Computed values

Formula & Symmetry & System & Functional & Remark & Calculated band gap [eV] & experiment \\
\hline
La2WO6 & #31 & (100) slab, 11.0 Å thick & HISS+SOC & - & 4.89 & - \\
MgCdSSe & #6 & (010) slab, 6.2 Å thick & DFT (PBEsol) & - & 2.22 & - \\
Rh3Co3Al2 & #6 & - & HSEsol & - & 0.00 & - \\
Sc2IrCo & Fm-3m & (110) surface, 6.7 Å film & r2SCAN meta-GGA & - & 0.00 & - \\
MgZnSi2O6 & C2/c & (110) surface, 12.9 Å film & HSE12 & - & 5.63 & - \\
Mo2C & #166 & (11-20) slab, 5.9 Å thick & HSE06 hybrid DFT & - & 0.00 & bulk Mo2C (hexagonal, L'3 type, P63/mmc): band gap = 0 eV (a metal, no gap) \\
BaNbRhAs2 & I-4m2 & (100) surface, 8.2 Å film & r2SCAN meta-GGA & - & 0.00 & - \\
Sr2FeNbO6 & P21/c & (010) surface, 5.6 Å film & r2SCAN meta-GGA & not the ground state & 1.26 & bulk Sr2FeNbO6 (cubic double perovskite, Fm-3m): band gap = 2.06 eV \\
Pb2TeO5 & #12 & - & HSE06 hybrid DFT & - & 2.73 & - \\
Hf4PdCu & #123 & (110) slab, 11.2 Å thick & HSE06 hybrid DFT & - & 0.00 & - \\
CuGeAsS & #160 & - & optB86b-vdW & - & 0.00 & - \\
ordered Ba0.5Sr0.5O & #187 & (11-20) slab, 3.6 Å thick & DFT (PBEsol) & - & 1.03 & - \\
ordered Sn0.2Ge0.4Si0.4 & #12 & - & HSE03 & - & 0.55 & - \\
Cu2MoSe4 & #121 & nanosheet, 2 monolayers & DFT-LDA & - & 0.89 & - \\
IrSbP & #14 & (001) slab, 5.8 Å thick & HSE06 hybrid DFT & - & 0.00 & - \\
TlAgMnSnBr6 & R3 & - & HSE06 hybrid DFT & - & 3.08 & - \\